Simulation summary

Task: estimate the r2SCAN result for C substituting for La in A-lanthanum sesquioxide (total magnetic moment 1 μB for q = -4 and 0 μB for q = -5) (remark: the same atoms are lower as another defect; an unsure charge correction; such barriers missed their lab check, and real ones can be far lower).
Answer: electron capture barrier E_b (classical, CCD, initial charge state q = -4) 0.03 eV and Marcus barrier for conduction-band electron capture by the -4 charge state 0.03 eV

Q: What does HISS give for La substituting for Hf in hafnium zirconate in Pc (total magnetic moment 1 μB for q = 0 and 0 μB for q = -1) (remark: the same atoms are lower as another defect; the host also self-traps holes; such barriers missed their lab check, and real ones can be far lower)?
A: The classical hole trapping barrier from configuration-coordinate potential energy curves, defect charge -1 before capture is 0.00 eV and the non-radiative hole-capture barrier by Marcus theory, starting from charge state -1 is 0.01 eV.

Task: estimate the HSE06 result for Sn substituting for In adjacent to an O interstitial in indium gallium zinc oxide in P2/m (cation-ordered model, 6-fold O-coordinated In site, mean neighbour distance 2.19 Å, spin moment 1 μB at charge 0 and 0 μB at charge -1) (remark: one charge is never the lowest (negative U); it has rearranged away from the named sites; the pair isn't bound at some charges; the carrier changes its orbital on the way; one vibration describes it poorly; such barriers missed their lab check, and real ones can be far lower).
Answer: electron capture barrier E_b (classical, CCD, initial charge state q = 0) 0.34 eV and Marcus barrier for conduction-band electron capture by the 0 charge state 0.08 eV

Task: estimate the DD-r2SCAN result for Mg on Si's site next to Ti on Si's site in β-Si3N4 in P63/m (net spin 1 μB at charge +1 and 0 μB at charge 0) (remark: from an extrapolated curve; such barriers missed their lab check, and real ones can be far lower).
Answer: classical hole trapping barrier from configuration-coordinate potential energy curves, defect charge 0 before capture 0.00 eV and non-radiative hole-capture barrier by Marcus theory, starting from charge state 0 0.01 eV

Q: What does HISS give for Pt substituting for Al in aluminium nitride (total magnetic moment 1 μB for q = +2 and 2 μB for q = +1) (remark: from an extrapolated curve; such barriers missed their lab check, and real ones can be far lower)?
A: The classical hole trapping barrier from configuration-coordinate potential energy curves, defect charge +1 before capture is 0.02 eV.

Q: What does HSE06 give for Mg substituting for Si adjacent to a Si antisite on the C site in 4H-carborundum (C(k) and Si(k) sites, spin moment 2 μB in the +2 charge state and 1 μB in the +1 charge state, with the +1 state in a metastable geometry) (remark: one charge is never the lowest (negative U); it has rearranged away from the named sites; from an extrapolated curve; such barriers missed their lab check, and real ones can be far lower)?
A: The electron capture barrier E_b (classical, CCD, initial charge state q = +2) is 0.50 eV.

Q: What does HISS give for an Al substitutional adjacent to a N substitutional in elemental silicon (total magnetic moment 0 μB for q = 0 and 1 μB for q = -1) (remark: one vibration describes it poorly; such barriers missed their lab check, and real ones can be far lower)?
A: The electron capture barrier E_b (classical, CCD, initial charge state q = 0) is 0.17 eV.

Task: estimate the HISS result for S on O's site next to Sn on Si's site in α-quartz SiO2 in P3221 (net spin 1 μB at charge +1 and 0 μB at charge 0) (remark: such barriers missed their lab check, and real ones can be far lower).
Answer: classical hole trapping barrier from configuration-coordinate potential energy curves, defect charge 0 before capture 0.20 eV and non-radiative hole-capture barrier by Marcus theory, starting from charge state 0 0.12 eV